Calculated properties

C5H5O2N3 (P21/m, no. 11) | HSE06 | computed energy band gap 5.23 eV
Rb5Pa3Te8 (R-3m, no. 166) | r2SCAN+rVV10 | computed energy band gap 0.27 eV
GaH2(BH4) (C2/c, no. 15) | r2SCAN+rVV10 | computed energy band gap 5.30 eV
LiGe (I41/amd, no. 141) | r2SCAN | computed energy band gap 0.00 eV
La2Ni16Cu (R3m, no. 160) | r2SCAN | computed energy band gap 0.00 eV
Na2ZrSe2S (C2/m, no. 12) | HSE06 | computed energy band gap 2.18 eV
LaAsS3 (P21/m, no. 11) | r2SCAN | computed energy band gap 1.82 eV
SrLaCuSbO6 (Pc) | HSE06 | computed energy band gap 3.69 eV
CaMnB4 (Pbam, no. 55) | r2SCAN | computed energy band gap 0.00 eV
AgGa2AsSe2 (I-4m2, no. 119) | HSE06 | computed energy band gap 0.92 eV
FeNiAu (Imm2) | r2SCAN | computed energy band gap 0.00 eV
SbTe (Imm2) | r2SCAN+rVV10 | computed energy band gap 0.00 eV
Nb2Ru3Si2 (R3m) | GW (G0W0 from HSE06) | computed energy band gap 0.40 eV
RbKMnO4 (Pnma, no. 62) | HSE06 | computed energy band gap 1.86 eV
Mn3Rh3Se8 (R-3m, no. 166) | HSE06 | computed energy band gap 0.00 eV
Pd6Cu5As (Immm, no. 71) | r2SCAN | computed energy band gap 0.00 eV
Cs3Sr2PaO6 (C2/m, no. 12) | r2SCAN | computed energy band gap 3.28 eV
Mg2Pt5Sn (Pbam) | r2SCAN | computed energy band gap 0.00 eV
EuY2S3 (P-3m1, no. 164) | HSE06 | computed energy band gap 0.00 eV
SrCoPoO5 (C2/c, no. 15) | HSE06 | computed energy band gap 0.91 eV
TlGdP2S6 (P21, no. 4) | r2SCAN+rVV10 | computed energy band gap 2.04 eV
Y3FeC4 (Immm, no. 71) | r2SCAN | computed energy band gap 0.00 eV
SrIn2CrBr6 (P-1, no. 2) | HSE06 | computed energy band gap 2.87 eV
LiNpBr6 (R-3) | HSE06 | computed energy band gap 1.90 eV